At the r2SCAN+SOC level, Cl substituting for S in Hf4SeS (P-6m2) (1 in 4) shows a DOS within ~0.4 eV of E_F of 0.520 states/eV per atom.